First-principles data

formula  case  method  remark  result
polar orthorhombic (Pca21) HfO2 with Ca on 3.12% of the cation sites and compensating vacancies on 1.56% of the O sites  (111) film at +1% biaxial strain, one quasi-random Hf31CaO63 cell, uniform polarization reversal through the tetragonal structure  HSE06 on r2SCAN+rVV10 geometries  the tetragonal structure is no minimum here, so the path may pass by others  computed electronic band gap (at the transition state) 5.73 eV
neutral C atom interacting with a neutral Ag atom in vacuum  lowest electronic state found, relative to the separate atoms  scalar-relativistic MP2  not checked against measurements  pair interaction energy at an interatomic distance of 1.6 Å -0.193 eV; pair interaction energy at an interatomic distance of 1.8 Å -1.386 eV
α-cristobalite SiO2(101) with 2.4 OSiMe3 and 2.4 OH per nm²  C atom (in C2H6N; bonded to 3 H and N; C-N 1.46 Å; one of 2 alike) of reacted Sn(NMe2)4 (split into C4H12N2Sn (with no bond to the surface), C2H6N (on Si) and C3H9N (with CH3 from the slab, with no bond to the surface)), coverage 0.61 per nm²  r2SCAN+rVV10  one of several forms of this termination; other products may be lower  minimum bond distance r_min(C–H) 1.09 Å; longest C–H bond length 1.10 Å; z coordinate relative to the highest non-hydrogen atom of the slab without adsorbate 4.9 Å
substrate-free Hf0.5Zr0.5O2 film with a thickness of 6 cation layers, cut parallel to the (001) plane of the polar Pca21 crystal  polar axis c, Hf and Zr in alternate planes, 1×2 cell, with 2 × (OH⁻ added on the positive face and H⁺ added on the negative face) per 53 Å² cell  LDA on r2SCAN+rVV10 geometries  not checked against measurements  surface energy σ (mean of both faces, relative to the crystal and free H2O at 0 K) 1.25 J m⁻²; relative energy ΔE taking the bulk m-phase (P21/c) and isolated H2O at 0 K as zero 387.6 meV per cation; bulk energy difference ΔE, parent phase minus monoclinic (P21/c) phase 43.9 meV per cation
a-Al2O3 with a surface OH coverage of 7.2 per nm²  trimethylgallium adsorbed on a full inhibitor layer of aniline (bound by aniline + OH* → C6H6N* + H2O; 4.5 per nm²), less one molecule per cell,, 1.11 nm² cell, gas at 10 Pa  transition-state theory on optB88-vdW//r2SCAN+rVV10  not checked against measurements; one patch of a glass that a learned potential made; the slab has a lower form; with estimated vibrations  log₁₀ of the equilibrium fractional surface coverage of the undissociated molecule at 250 °C, reactions excluded -3.0
amorphous multicomponent oxide with In, Ga and Zn cations in a mole ratio of 3:1:2  O atom (bonded to 2 In and 2 Zn; 3.29 Å from the defect) at interstitial H (charge -1; as a hydroxyl; nearest metals Zn at 2.4 Å, Zn at 2.4 Å, Zn at 2.6 Å, In at 2.6 Å and In at 2.7 Å)  HSE06 on r2SCAN geometries  such values missed their lab check; a learned potential made the glass; it may ionize in a larger cell; metals trap two of the electrons, and in HSE06 such forms are almost never as stable as charge +1  C_Q (e²qQ/h) of ¹⁷O 3.40 MHz
an adlayer of CH3 on Al-terminated γ-TiAl(110)  1.37 nm² cell  rev-vdW-DF2  the surface itself rearranges  eΦ at an adsorbate coverage of 2.9 per nm² 4.02 eV; Bader net charge per adsorbed species (mean) at 2.9/nm² -0.84 e; eΦ at an adsorbate coverage of 5.8 per nm² 4.47 eV; Bader net charge per adsorbed species (mean) at 5.8/nm² -0.77 e; eΦ at an adsorbate coverage of 7.3 per nm² 4.63 eV; Bader net charge per adsorbed species (mean) at 7.3/nm² -0.75 e
an O vacancy near the interface of Al2O3 on GaN(0001)  3.2 Å into the amorphous Al2O3 from interface 2, the N face, (000-1), of GaN against Al2O3, at a site bonded to 3 Al, Fermi level at the VBM of GaN, against O2 molecules  HISS  one site in one model; not checked against measurements  E_f (q = +1) 3.22 eV; E_f (q = 0) 6.92 eV